First-principles data

Ge monovacancy near the interface between GeO2 and Ge(001), d = 2.1 Å into Ge from interface 1, 4 bonded Ge neighbours by TASK (remark: one site in one model; one charge is only metastable; the defect moves or rebonds away from this site; includes a wider rearrangement of the stack; its rebonding leaves an atom further out short of a bond; not converged with the cell's size; the same calculation in HSE06 missed its lab check) → Et − Ev (-2/-4), Ge 1.14 eV